DFT results

1. VRu4Ge3 (space group I4/mmm): r2SCAN+D3(BJ)-ATM total magnetic moment per atom 0.12 μB per atom
2. ordered Mg0.4Zn0.6Se0.8Te0.2 (space group No. 160), neutral Mg-site vacancy (next to 1 Se and 3 Te), 40-atom cell, from the pure elements: BEEF-vdW (remark: doubtful) E_form 2.92 eV